DFT results

When an O atom (bonded to 2 In, 1 Ga and 1 Zn; 3.19 Å from the defect) at an O vacancy holding one H (charge +1; as H on metal; the missing O was bonded to 3 In and 1 Ga; nearest metals In at 2.1 Å, In at 2.2 Å, Ga at 2.3 Å, In at 2.3 Å and Ga at 3.3 Å) in a-InGaZnO4 is calculated with r²SCAN (remark: not checked against measurements; a learned potential made the glass; without the cell's charged background, about 0.2 eV higher per unit of positive charge; with the core hole its sign may differ), the O 1s binding energy shift in the initial-state approximation, relative to the O mean in the pristine film is 0.75 eV and the initial-state O 1s core-level binding energy shift relative to the same atom in the defect-free structure is 0.07 eV.
When the reaction CF3C2H4SH → C3H4F3S* + H* (by S-H scission, opening one of the surface's Si-N bonds) on a-Si3N4 with an areal density of 4.3 per nm² for NH2 and 4.3 per nm² for NH (simulation cell cross-section 1.16 nm²) is calculated with rev-vdW-DF2//r2SCAN+rVV10 (remark: not checked against measurements; its edge-sharing tetrahedra may be unusually reactive; one patch of a glass that a learned potential made; the slab has a lower form), the reaction energy with the products still adsorbed, referenced to the separated reactants is -0.50 eV.